Computed values

Task: estimate the DFT-r2SCAN result for Mo₃VSi₈ (P4/mmm).
Answer: cell volume per atom 13.2 Å³ per atom

Q: What does DFT-r2SCAN give for RbLiCl2 (Cmcm)?
A: The cell volume per atom is 26.8 Å³ per atom.